{"formula": "Bi3Zr", "sg": "#63", "xc": "r2SCAN+rVV10", "bare conduction-electron plasma energy Ep [eV]": 3.89, "minimum Drude plasma frequency over polarization directions [eV]": 3.19, "lowest-energy plasmon [eV]": 16.17, "total solar absorptance of an opaque surface [%]": 39, "daylight transmittance of a 10 nm film [%]": 15, "spectral extent of optical hyperbolicity [eV]": 0.00}
{"formula": "Ir2VNbCa", "sg": "#119", "xc": "DFT (r2SCAN)", "bare conduction-electron plasma energy Ep [eV]": 3.14, "lowest-energy plasmon [eV]": 13.21, "total solar absorptance of an opaque surface [%]": 49, "daylight transmittance of a 10 nm film [%]": 27, "spectral extent of optical hyperbolicity [eV]": 0.00, "average interband ε₂ between 800 and 2500 nm": 32}
{"formula": "Rh2BaAsP", "sg": "#107", "xc": "DFT (r2SCAN)", "bare conduction-electron plasma energy Ep [eV]": 4.04, "minimum Drude plasma frequency over polarization directions [eV]": 3.68, "lowest-energy plasmon [eV]": 13.33, "total solar absorptance of an opaque surface [%]": 53, "daylight transmittance of a 10 nm film [%]": 39, "spectral extent of optical hyperbolicity [eV]": 0.00}
{"formula": "AgMg2Y2", "sg": "#139", "xc": "DFT (r2SCAN)", "bare conduction-electron plasma energy Ep [eV]": 3.90, "minimum Drude plasma frequency over polarization directions [eV]": 3.15, "lowest-energy plasmon [eV]": 11.46, "Q_LSP (−ε′/ε″) at 633 nm": 0.47, "total solar absorptance of an opaque surface [%]": 37, "daylight transmittance of a 10 nm film [%]": 30}
{"formula": "CuCoTi2", "sg": "#123", "xc": "DFT (r2SCAN)", "bare conduction-electron plasma energy Ep [eV]": 4.10, "minimum Drude plasma frequency over polarization directions [eV]": 4.02, "lowest-energy plasmon [eV]": 15.23, "total solar absorptance of an opaque surface [%]": 47, "daylight transmittance of a 10 nm film [%]": 31, "spectral extent of optical hyperbolicity [eV]": 0.00}
{"formula": "W3Nb2Ta3", "sg": "#71", "xc": "DFT (r2SCAN)", "bare conduction-electron plasma energy Ep [eV]": 7.13, "minimum Drude plasma frequency over polarization directions [eV]": 6.23, "lowest-energy plasmon [eV]": 14.53, "Q_LSP (−ε′/ε″) at 633 nm": 0.07, "total solar absorptance of an opaque surface [%]": 34, "daylight transmittance of a 10 nm film [%]": 21}
{"formula": "Ba2PtZn3Ga4", "sg": "P-4m2", "xc": "DFT (r2SCAN)", "bare conduction-electron plasma energy Ep [eV]": 4.66, "minimum Drude plasma frequency over polarization directions [eV]": 3.15, "lowest-energy plasmon [eV]": 11.13, "Q_LSP (−ε′/ε″) at 633 nm": 0.47, "total solar absorptance of an opaque surface [%]": 37, "daylight transmittance of a 10 nm film [%]": 28}
{"formula": "PtCo2", "sg": "#139", "xc": "DFT (r2SCAN)", "bare conduction-electron plasma energy Ep [eV]": 7.07, "minimum Drude plasma frequency over polarization directions [eV]": 6.41, "Q_LSP (−ε′/ε″) at 633 nm": 0.51, "total solar absorptance of an opaque surface [%]": 28, "daylight transmittance of a 10 nm film [%]": 17, "spectral extent of optical hyperbolicity [eV]": 0.00}